Simulation summary

With rev-vdW-DF2, we obtain for the CH3C(C)OH adsorbate on Cu(111) a minimum adsorbate–surface C–Cu distance of 1.94 Å, a maximum C–C bond distance in the adsorbate of 1.49 Å, a maximum C-H bond length within the adsorbate of 1.10 Å, a C-O bond length of the adsorbed species of 1.35 Å and an O-H bond length of the adsorbed species of 0.98 Å.